First-principles data

gas-phase dissociative electron attachment e⁻ + AuMe(CO) → Au(CO)⁻ + CH3 / B2GP-PLYP-D3(BJ)//ωB97X-D3(BJ) (remark: not checked against measurements) / thermodynamic threshold (T = 0 K) 1.81 eV
the gas-phase ion-pair formation e⁻ + RuO2Br2 → RuO2Br⁺ + Br⁻ + e⁻ / CCSD(T)//ωB97X-D3(BJ) (remark: not checked against measurements; some of this molecule's thresholds have a large triples correction; a ground state's spin is unsure) / thermodynamic threshold (T = 0 K) 8.89 eV
gas-phase dissociative electron attachment e⁻ + Ru(C2Me2)(CO)3 → Ru(C2Me2)(CO)2⁻ + CO, C2Me2: 2-butyne / r²SCAN-D4//ωB97X-D3(BJ) (remark: not checked against measurements) / thermodynamic threshold (T = 0 K) 0.30 eV
gas-phase dissociative ionization e⁻ + Mo(NtBu)Cl → Mo(NtBu) + Cl⁺ + 2 e⁻ / ωB97M-V//ωB97X-D3(BJ) (remark: not checked against measurements; a ground state's spin is unsure) / thermodynamic threshold (T = 0 K) 17.99 eV
gas-phase electron-impact dissociative ionization e + SOCl → SO⁺ + Cl + 2e / PBE0-D3(BJ)//ωB97X-D3(BJ) (remark: not checked against measurements) / thermodynamic threshold (T = 0 K) 12.96 eV
gas-phase dissociative ionization e⁻ + MoCp(allyl)(CO)2 → MoCp(allyl)(CO)⁺ + CO + 2 e⁻ / ωB97M-V//ωB97X-D3(BJ) (remark: not checked against measurements; far from the other functionals) / thermodynamic threshold (T = 0 K) 8.11 eV
gas-phase dissociative electron attachment e⁻ + TiCl4(OMe2) → TiCl3(OMe2)⁻ + Cl / r²SCAN-D4//ωB97X-D3(BJ) (remark: not checked against measurements) / thermodynamic threshold (T = 0 K) 2.28 eV
gas-phase dissociative electron attachment e⁻ + HfCl2(OtBu) → HfCl(OtBu) + Cl⁻ / r²SCAN-D4//ωB97X-D3(BJ) (remark: not checked against measurements; the spin-orbit correction may lower a closed shell slightly too much) / thermodynamic threshold (T = 0 K) 1.87 eV
dissociative ionization of gaseous AsOCl<sub>3</sub> into AsCl<sub>3</sub> + O⁺ + 2 e⁻ by electron impact / PBE0-D3(BJ)//ωB97X-D3(BJ) (remark: not checked against measurements) / thermodynamic threshold (T = 0 K) 16.71 eV
reaction NbI<sub>3</sub>(g) + e⁻ → NbI<sub>2</sub>⁺(g) + I⁻(g) + e⁻ / ωB97M-V//ωB97X-D3(BJ) (remark: not checked against measurements) / thermodynamic threshold (T = 0 K) 7.64 eV
the gas-phase dissociative ionization e⁻ + Mo(C6H6)2 → Mo(C6H6)⁺ + C6H6 + 2 e⁻ / ωB97M-V//ωB97X-D3(BJ) (remark: not checked against measurements) / thermodynamic threshold (T = 0 K) 9.22 eV
gas-phase dissociative electron attachment e⁻ + SiCl2(NHMe2) → SiCl2⁻ + HNMe2 / r²SCAN-D4//ωB97X-D3(BJ) (remark: not checked against measurements) / thermodynamic threshold (T = 0 K) -0.12 eV
gas-phase dissociative electron attachment e⁻ + Ru(cod)(CO) → Ru(cod)⁻ + CO, cod: 1,5-cyclooctadiene / PBE0-D3(BJ)//ωB97X-D3(BJ) (remark: not checked against measurements) / thermodynamic threshold (T = 0 K) 1.70 eV
dissociative ionization of gaseous YCl<sub>3</sub>(AsH<sub>3</sub>) into YCl<sub>2</sub>(AsH<sub>3</sub>) + Cl⁺ + 2 e⁻ by electron impact / r²SCAN-D4//ωB97X-D3(BJ) (remark: not checked against measurements) / thermodynamic threshold (T = 0 K) 18.71 eV
the gas-phase dissociative ionization e⁻ + GeH3(OtBu) → GeH2(OtBu)⁺ + H + 2 e⁻ / ωB97M-V//ωB97X-D3(BJ) (remark: not checked against measurements) / thermodynamic threshold (T = 0 K) 10.40 eV
electron-induced heterolytic cleavage of gas-phase C(OH) into the C cation and the OH anion / CCSD(T)//ωB97X-D3(BJ) (remark: not checked against measurements) / thermodynamic threshold (T = 0 K) 14.86 eV